Calculated properties

compound & system & theory & remark & result \\
\hline
180° ferroelectric domain wall lying in the (11$\bar{2}$0) plane of wurtzite GaN & IDB in the armchair configuration & r²SCAN+rVV10 & - & mean bond length of Ga (inside a domain) 1.944 Å; mean bond length of Ga (at the wall) 1.938 Å; mean bond length of Ga (at the moving wall's transition state) 1.931 Å \\
8-formula-unit anatase TiO$_{2}$ cell containing 1 Ga_Ti and 1 Cl_O & most favorable arrangement found, P1 symmetry, no external stress & r²SCAN+rVV10 & not checked against measurements & mean bond length of Ga 1.913 Å; shortest bond of Ga 1.875 Å; effective coordination number of Ga 4.2; largest displacement of Ga from its ideal site 0.63 Å; mean bond length of Ti 1.908 Å; shortest bond of Ti 1.797 Å \\
180° ferroelectric domain wall lying in the (11$\bar{2}$0) plane of wurtzite Ga$_{0.683}$Sc$_{0.317}$N & armchair polarity-inversion boundary, single sample of random alloy occupancy over 240 sites & r²SCAN+rVV10 & - & mean bond length of Ga (inside a domain) 1.962 Å; mean bond length of Sc (inside a domain) 2.073 Å; mean bond length of Ga (at the wall) 1.958 Å; mean bond length of Sc (at the wall) 2.069 Å \\
the 180° domain wall on (11-20) in wurtzite GaP & the armchair inversion boundary, at +3% biaxial strain across the polar axis & r²SCAN+rVV10 & - & mean bond length of Ga (inside a domain) 2.394 Å; mean bond length of Ga (at the wall) 2.394 Å; mean bond length of Ga (at the moving wall's transition state) 2.385 Å \\